Formula	Space group	Case	Functional	Remark	Result
alpha-Al2O3	#167	complex of a Zn substitutional on Al and a Ge substitutional on Al (Zn_Al–Ge_Al), ground-state configuration in each charge state	hybrid DFT (HSE06)	the pair may not be bound; not checked against measurements	relaxation volume for q = -2, EF at the VBM 18.6 Å3; charge-state -2 relaxation volume, Fermi level pinned to the conduction band edge 2.2 Å3; sensitivity of the defect formation energy to biaxial tensile strain in the (001) plane, charge state -2, electron chemical potential at the VBM -738 meV/%; dE_f/dε for uniaxial stress ∥ [100] (ε > 0 in tension, q = -2, EF = E_VBM, min. over orientations) -291 meV/%; max. dE_f/dε over orientations (uniaxial stress ∥ [100], tensile ε > 0, q = -2, EF = E_VBM) -242 meV/%
zinc-blende GaAs	F-43m	Na on Ga's site, in its lowest form at each charge	DFT (r2SCAN)	-	relaxation volume for q = -2, EF at the VBM 14.2 Å3; charge-state -2 relaxation volume, Fermi level pinned to the conduction band edge -21.3 Å3; sensitivity of the defect formation energy to biaxial tensile strain in the (001) plane, charge state -2, electron chemical potential at the VBM -73 meV/%; ∂E_form/∂ε for [110] uniaxial loading with free lateral relaxation, tensile strain positive, charge -2, Fermi energy at the VBM -36 meV/%
wurtzite BeO	-	complex of a Li substitutional on Be and a F substitutional on O (Li_Be–F_O), ground-state configuration in each charge state	hybrid DFT (HSE06)	the pair may not be bound; not checked against measurements	relaxation volume for q = -2, EF at the VBM 14.9 Å3; charge-state -2 relaxation volume, Fermi level pinned to the conduction band edge -1.1 Å3; sensitivity of the defect formation energy to biaxial tensile strain in the (001) plane, charge state -2, electron chemical potential at the VBM -380 meV/%; dE_f/dε for uniaxial stress ∥ [100] (ε > 0 in tension, q = -2, EF = E_VBM, min. over orientations) -166 meV/%; max. dE_f/dε over orientations (uniaxial stress ∥ [100], tensile ε > 0, q = -2, EF = E_VBM) -98 meV/%
HfZrO4	#7	complex of an Y substitutional on Hf and a N substitutional on O (Y_Hf–N_O), chemically ordered alloy, most stable configuration at every charge state	DD-r2SCAN	not checked against measurements	relaxation volume for q = +3, EF at the VBM 14.2 Å3; charge-state +3 relaxation volume, Fermi level pinned to the conduction band edge 20.7 Å3
Ge-I	-	complex of a substitutional N atom and a substitutional N atom (N_Ge–N_Ge), ground-state configuration in each charge state	DFT (r2SCAN)	-	relaxation volume of the defect with charge 0 -37.7 Å3; slope of the defect formation energy versus biaxial strain in the (001) plane (tensile positive) for charge state 0 220 meV/%; rate of change of the formation energy with uniaxial-stress tensile strain along [110], q = 0, lowest value over orientations 11 meV/%; rate of change of the formation energy with uniaxial-stress tensile strain along [110], q = 0, highest value over orientations 205 meV/%
wurtzite AlN	#186	complex of a Mg substitutional on Al and a Hf substitutional on Al (Mg_Al–Hf_Al), ground-state configuration in each charge state	HSEsol	not checked against measurements	relaxation volume for q = +1, EF at the VBM 12.6 Å3; charge-state +1 relaxation volume, Fermi level pinned to the conduction band edge 19.4 Å3; sensitivity of the defect formation energy to biaxial tensile strain in the (001) plane, charge state +1, electron chemical potential at the VBM -269 meV/%; dE_f/dε for uniaxial stress ∥ [100] (ε > 0 in tension, q = +1, EF = E_VBM, min. over orientations) -96 meV/%; max. dE_f/dε over orientations (uniaxial stress ∥ [100], tensile ε > 0, q = +1, EF = E_VBM) -94 meV/%
C	Fd-3m	S on C's site next to a vacancy of C, in its lowest form at each charge	DD-r2SCAN	-	relaxation volume for q = -2, EF at the VBM 4.5 Å3; charge-state -2 relaxation volume, Fermi level pinned to the conduction band edge 2.8 Å3; sensitivity of the defect formation energy to biaxial tensile strain in the (001) plane, charge state -2, electron chemical potential at the VBM -235 meV/%; dE_f/dε for uniaxial stress ∥ [110] (ε > 0 in tension, q = -2, EF = E_VBM, min. over orientations) -204 meV/%; max. dE_f/dε over orientations (uniaxial stress ∥ [110], tensile ε > 0, q = -2, EF = E_VBM) -29 meV/%
zinc-blende InP	-	complex of a missing P atom and a Cd substitutional on In (v_P–Cd_In), ground-state configuration in each charge state	DFT (r2SCAN)	-	relaxation volume for q = +2, EF at the VBM 23.0 Å3; charge-state +2 relaxation volume, Fermi level pinned to the conduction band edge 50.4 Å3; sensitivity of the defect formation energy to biaxial tensile strain in the (001) plane, charge state +2, electron chemical potential at the VBM -89 meV/%; dE_f/dε for uniaxial stress ∥ [110] (ε > 0 in tension, q = +2, EF = E_VBM, min. over orientations) -53 meV/%; max. dE_f/dε over orientations (uniaxial stress ∥ [110], tensile ε > 0, q = +2, EF = E_VBM) -36 meV/%